Computed values

Au2AgIn2 (Pmmn, orthorhombic) | PBEsol | electronic density of states near the Fermi level (within about 0.2 eV) 0.330 states/eV per atom
Y2ZnSn (P21/m) | r2SCAN | electronic density of states near the Fermi level (within about 0.2 eV) 0.882 states/eV per atom
HfZr4CN4 (Imm2, orthorhombic), (010) surface, 9.1-Å-thick slab | HSE06 | electronic density of states near the Fermi level (within about 0.2 eV) 0.253 states/eV per atom
Ti2Sn (I4/mmm, tetragonal), (001) surface, 18.0-Å-thick slab | vdW-DF2 | electronic density of states near the Fermi level (within about 0.2 eV) 1.548 states/eV per atom
HfGaAl (P4/nmm, tetragonal), (100) surface, 3.8-Å-thick slab | r2SCAN (remark: doubtful) | electronic density of states near the Fermi level (within about 0.2 eV) 0.853 states/eV per atom
Ag8In (I4/mmm, tetragonal), (001) surface, 8.3-Å-thick slab | r2SCAN+SOC | electronic density of states near the Fermi level (within about 0.2 eV) 0.356 states/eV per atom
YAuSi (P63mc, hexagonal), (11-20) surface, 6.4-Å-thick slab | r2SCAN (remark: doubtful) | electronic density of states near the Fermi level (within about 0.2 eV) 0.474 states/eV per atom
Ti2Se3 (R-3c, rhombohedral) | PBEsol | electronic density of states near the Fermi level (within about 0.2 eV) 0.807 states/eV per atom | Hill shear modulus 50.07 GPa | VRH-averaged elastic modulus E 126.5 GPa | C11 136.1 GPa | C12 49.25 GPa | C13 70.37 GPa
ScPtAgIn, slab cut parallel to the (110) plane, about 12 Å thick, with mercury in place of the outermost silver | PBEsol (remark: doubtful) | electronic density of states near the Fermi level (within about 0.2 eV) 0.517 states/eV per atom
BaAg, slab cut parallel to the (010) plane, about 10 Å thick, with gold in place of the outermost silver | optB88-vdW | electronic density of states near the Fermi level (within about 0.2 eV) 0.638 states/eV per atom
MgSc3In2 (P4/mmm, tetragonal), (110) surface, 10.0-Å-thick slab | r2SCAN+rVV10 | electronic density of states near the Fermi level (within about 0.2 eV) 0.932 states/eV per atom
NbPtS2Se2 (Pm) | r2SCAN+D3(BJ) | electronic density of states near the Fermi level (within about 0.2 eV) 0.504 states/eV per atom
Ta8Nb3 (C2/m, monoclinic), (110) surface, 13.3-Å-thick slab | PBEsol | electronic density of states near the Fermi level (within about 0.2 eV) 1.270 states/eV per atom
VPt7 (I4/mmm, tetragonal) | MS1 | electronic density of states near the Fermi level (within about 0.2 eV) 1.097 states/eV per atom | spin polarization ratio near the Fermi energy 19.43 % | maximum local spin moment 1.390 μB
Sr2Cu (C2/m, monoclinic), (010) surface, 8.6-Å-thick slab | r2SCAN | electronic density of states near the Fermi level (within about 0.2 eV) 0.931 states/eV per atom
ScRhCuSi2 (I-4m2, tetragonal), (100) surface, 3.8-Å-thick slab | SOGGA | electronic density of states near the Fermi level (within about 0.2 eV) 0.625 states/eV per atom